{"compound": "BaSrBiInS5", "space_group": "Cmc2_1", "method": "r2SCAN", "volume [Å³ per atom]": 26.6}
{"compound": "LiScNiSi", "space_group": "F-43m", "method": "MACE-MPA-0+D3(BJ) (machine-learned potential)", "formation energy [eV per atom]": -0.72}
{"compound": "β-gallium sesquioxide", "system": "uniaxial strain ∥ [010]: -2%", "lab value": "unstrained Ga2O3 (C2/m): band gap = 4.8 eV (approximate)", "method": "evGW0@r²SCAN", "computed band gap [eV]": 4.79}
{"compound": "Zr3IrZnNiAl3", "space_group": "P-6", "method": "r2SCAN", "resistivity at 300 K [μΩ cm]": 48.5}
{"compound": "Hf5Au", "space_group": "P4/mmm", "method": "HSE06", "volume [Å³ per atom]": 21.8}
{"compound": "Hf3ZrCN3", "space_group": "I4mm", "system": "on the lattice of Hf3TiCN3", "method": "PBEsol", "resistivity at 300 K [μΩ cm]": 10.5}
{"compound": "LaBiO2S", "space_group": "P2_1/m", "method": "PBEsol", "bulk modulus [GPa]": 80}
{"compound": "Ga5PAsSb3", "space_group": "R3m", "system": "(10-10) in-plane biaxial strain of +1.6%", "method": "PBEsol", "remark": "without LO-TO splitting", "highest zone-center phonon frequency [cm⁻¹]": 328}
{"compound": "Ca2PtAuP2", "space_group": "P-6m2", "method": "HSE06", "computed band gap [eV]": 0.00}
{"compound": "TaNiCu2", "space_group": "P4/mmm", "method": "PBEsol", "resistivity times mean free path, ρλ (in the basal plane) [10⁻¹⁶ Ω m²]": 7.819, "resistivity times mean free path, ρλ (along c) [10⁻¹⁶ Ω m²]": 15.89}
{"compound": "PtPdNi2Si2", "space_group": "P3m1", "method": "PET-OMat-S (machine-learned potential)", "lowest optical phonon at the zone centre (negative if imaginary) [cm⁻¹]": 98.03}
{"compound": "TaW3", "space_group": "P4/nmm", "method": "HSE06", "density of states within about 0.2 eV of the Fermi level [states/eV per atom]": 0.298}
{"compound": "SnGeS4", "space_group": "P2_1", "method": "r²SCAN+SOC", "mean electron effective mass [electron masses]": 0.48}
{"compound": "VMnGa", "space_group": "I4mm", "system": "uniaxial strain ∥ [001]: +1.5%", "method": "MN15-L", "computed band gap [eV]": 0.00}
{"compound": "Li2Al2SeS3", "space_group": "C2", "method": "MACE-MPA-0 (machine-learned potential)", "remark": "without LO-TO splitting", "highest zone-center phonon frequency [cm⁻¹]": 413}
{"compound": "Mg2HgN2", "space_group": "I4/mmm", "method": "LDA", "computed band gap [eV]": 0.00}
{"compound": "TaIr5", "space_group": "C2/m", "system": "constrained to the TaPt5 lattice", "method": "r2SCAN", "remark": "without LO-TO splitting", "highest zone-center phonon frequency [cm⁻¹]": 152}
{"compound": "CaLaS2", "space_group": "P4/mmm", "method": "r2SCAN", "resistivity from phonons at 300 K (in the basal plane) [μΩ cm]": 14.73, "resistivity from phonons at 300 K (along c) [μΩ cm]": 16.11, "electron-phonon coupling constant λ": 0.220, "electrons' mean free path at 300 K [nm]": 12.97}
{"compound": "SrCa2In2As4", "space_group": "C2/m", "method": "PBEsol", "remark": "doubtful: the gap is so narrow that the bands may be inverted", "mean electron effective mass [electron masses]": 0.29}
{"compound": "K2HfNbO6", "space_group": "Fm-3m", "method": "rSCAN", "density of states within about 0.2 eV of the Fermi level [states/eV per atom]": 0.507}
{"compound": "BaSnZnSb2", "space_group": "Cmc2_1", "method": "r2SCAN", "remark": "without LO-TO splitting", "highest zone-center phonon frequency [cm⁻¹]": 152}
{"compound": "Hg2Zn3SeTe4", "space_group": "R3m", "method": "HSE06", "computed smallest direct gap [eV]": 0.453}
{"compound": "zinc-blende magnesium selenide", "system": "(001) in-plane biaxial strain of +3%", "lab value": "unstrained MgSe (halite type, Fm-3m): refractive index = 2.48 (at 589 nm)", "method": "HSE06+BSE", "refractive index at 589 nm with excitons": 2.470}
{"compound": "tetragonal tungstia", "space_group": "P4/nmm", "system": "(100) in-plane biaxial strain of -1.2%", "lab value": "unstrained WO3 (phase not stated): band gap = 2.7 eV (indirect, approximate)", "method": "RS-DDH", "computed band gap [eV]": 1.93}
{"compound": "Ga3Al2P2N3", "space_group": "R3m", "method": "PET-MAD-S 1.6 (machine-learned potential)", "bulk modulus [GPa]": 126}
{"compound": "RuGe2", "space_group": "C2/m", "system": "at 5 GPa", "method": "optB88-vdW", "density of states within about 0.2 eV of the Fermi level [states/eV per atom]": 0.221}
{"compound": "Be2PN3", "space_group": "Cmc21", "method": "HSE06", "computed smallest direct gap [eV]": 6.489}
{"compound": "Ti2AgB2", "space_group": "Cmmm", "method": "r²SCAN+SOC", "density of states within about 0.2 eV of the Fermi level [states/eV per atom]": 0.471}
{"compound": "NaScS2", "space_group": "P-3m1", "method": "PET-OMat-S (machine-learned potential)", "lowest optical phonon at the zone centre (negative if imaginary) [cm⁻¹]": 111.2}
{"compound": "Ni3In", "space_group": "P6_3/mmc", "system": "uniaxial strain ∥ [1-100]: -2.4%", "method": "WC", "net magnetic moment [μB per atom]": 0.13}
{"compound": "LiPd2Sn", "space_group": "Fm-3m", "system": "on the lattice of ZrPd2Sn", "method": "BEEF-vdW", "density of states within about 0.2 eV of the Fermi level [states/eV per atom]": 0.463, "mean Fermi velocity [10⁵ m/s]": 7.712}
{"compound": "Cs2TaNbO6", "space_group": "Amm2", "method": "MACE-MPA-0+D3(BJ) (machine-learned potential)", "lowest optical phonon at the zone centre (negative if imaginary) [cm⁻¹]": 102.0}